{"compound": "ordered Cd₀.₂₅Hg₀.₂₅Zn₀.₅Te", "space_group": "Pm", "method": "Stillinger-Weber (force field)", "shear modulus (Hill average) [GPa]": 18.71, "Young's modulus (Hill average) [GPa]": 49.71, "Poisson's ratio (Hill average)": 0.328, "longitudinal speed of sound in a polycrystal [km/s]": 3.382, "transverse speed of sound in a polycrystal [km/s]": 1.710, "elastic Debye temperature [K]": 181.8}
{"compound": "KLiPdCl₆", "space_group": "P312", "method": "HSE06", "lattice constant a [Å]": 6.385, "lattice constant c [Å]": 6.963}
{"compound": "Pb₃ZnSTe₃", "space_group": "Amm2", "method": "PET-OMat-S (machine-learned potential)", "lowest optical phonon at the zone centre (negative if imaginary) [cm⁻¹]": 28.97}
{"compound": "CuSe", "space_group": "Cmcm", "system": "Br substituting for Se (4-fold site), 1 in 18", "method": "HSE06", "substitution energy [eV]": 0.35}
{"compound": "ScNi₄Au", "space_group": "F4̄3m", "method": "PBEsol+DMFT", "largest lasting moment of a d shell in the paramagnet [μB]": 0.173, "largest instantaneous moment of a d shell [μB]": 1.011, "mass enhancement of the quasiparticles": 1.703}
{"compound": "Ta3W2Mo", "space_group": "P3m1", "system": "(11-20) surface, 4.6 Å film", "method": "EAM (force field)", "surface energy [J/m2]": 2.21}
{"compound": "HfNb₂IrO₈", "space_group": "Cmmm", "system": "neutral hafnium-on-niobium antisite defect (Hf_Nb), supercell of 24 atoms", "method": "r2SCAN", "density of states within about 0.4 eV of the Fermi level [states/eV per atom]": 0.084}
{"compound": "Pt₅In", "space_group": "P6̄2m", "system": "zinc substitutional on platinum (Zn_Pt) (next to 2 In and 10 Pt), site fraction 1/30", "method": "PBEsol", "substitution energy [eV]": -0.86}